tetragonal scheelite BiVO4 (I41/a): calculated and measured properties

Lattice constant a: calculated: vdW-DF-cx 5.118 Å; r2SCAN0 5.086 Å; DFT-PBE 5.168 Å; rVV10 5.184 Å; LAK 5.17 Å; AM05 5.115 Å; vdW-DF3-opt2 5.133 Å; PBE0 5.108 Å; DFT-r2SCAN 5.121 Å; DFT (LDA) 5.063 Å; BLYP 5.219 Å; SCAN 5.115 Å; BEEF-vdW 5.187 Å; DFT-HSE06 5.11 Å | measured: 5.147 Å (tetragonal scheelite type)
Lattice constant c: calculated: DFT-HSE06 11.63 Å; r2SCAN+rVV10 11.56 Å; vdW-DF2 12.01 Å; DFT-r2SCAN 11.62 Å; RPBE 11.95 Å; rev-vdW-DF2 11.68 Å; optB86b-vdW 11.66 Å; DFT (LDA) 11.43 Å; DFT-PBEsol 11.57 Å; r2SCAN0 11.57 Å; DFT-PBE 11.77 Å; PBE+U 11.73 Å; PBE0 11.63 Å; revTPSS 11.62 Å | measured: 11.722 Å (tetragonal scheelite type)